Simulation summary

Compound  Symmetry  Case  Theory  Remark  Result
CaMgYZn  F-43m  (110)-oriented surface, 10.4 Å film  SevenNet-l3i5 (machine-learned potential)  -  E<sub>surf</sub> 0.5 J m-2
Zr<sub>3</sub>S  Cmcm  (010)-oriented surface, 5.0 Å film  DFT (PBEsol)  -  N(E) within ~0.2 eV of E<sub>F</sub> 1.391 states/eV per atom
InGaAl2P4  I-42m  -  MACE-MPA-0 (machine-learned potential)  -  volume 22 A^3/atom
Ga3Al2P2Sb3  Cm  (010) surface, 8.3 Å film  HSE06 hybrid DFT  -  ionisation energy 5.3 eV
Sb<sub>2</sub>OS<sub>2</sub>  Cmc2<sub>1</sub>  (110)-oriented surface, 7.4 Å film  HSE06 hybrid DFT  -  ionisation energy 6.4 eV
Hf<sub>2</sub>TiTe<sub>6</sub>  R-3  neutral hafnium-on-titanium antisite defect (HfTi), 36-atom cell, from the pure elements  r2SCAN+D3(BJ)  -  E<sub>f</sub> -0.5 eV
La<sub>5</sub>Ag<sub>4</sub>  C2/m  -  HSE03  -  N(E) within ~0.2 eV of E<sub>F</sub> 1.075 states/eV per atom
Mo  Pm-3n  (001)-oriented surface, 3.1 Å film  DFT (PBEsol)  -  N(E) within ~0.2 eV of E<sub>F</sub> 1.097 states/eV per atom
RhAsTe  P2<sub>1</sub>3  (001)-oriented surface, 12.3 Å film  DFT (PBEsol)  -  electron affinity χ 4.7 eV
Bi4V2O11  P-1  neutral V-on-Bi antisite (site 2 of 2), 34-atom cell, from the pure elements  r2SCAN+D3(BJ)  doubtful: it includes the strain energy of another functional's geometry  E<sub>f</sub> -2.0 eV
Zr<sub>3</sub>Ir<sub>2</sub>PdAl<sub>3</sub>  P-62m  (10-10)-oriented surface, 12.3 Å film  r2SCAN meta-GGA  -  N(E) within ~0.2 eV of E<sub>F</sub> 0.633 states/eV per atom
MgZrPdCu  F-43m  -  EAM (force field)  -  min. optical phonon freq. at Γ (imag. as negative) 147.4 cm-1